Computed values

When the intermediate in the aqueous cleavage of the Zn-O bond of Zn(OH)(H2O)2-OZn(OH)(H2O)2 (a cluster model of an oxide of In, Ga, Zn or Sn, such as IGZO or ITO) by HCl (3 further explicit waters, etchant at 1 mol/L, its parts already together, a path on which the metal first binds the new group; at this point: with the bond whole and a new group other than water on the metal) is calculated with ωB97M-V/SMD//B3LYP-D4, the WBI(Zn–O_leaving) is 0.14.